Computed values

## MgCr₂F₁₂ [#2]
r2SCAN+U+rVV10 results
E_VBM − E_VBM(opposite spin): 1.43 eV
opposite-spin CBM relative to the overall CBM: 0.89 eV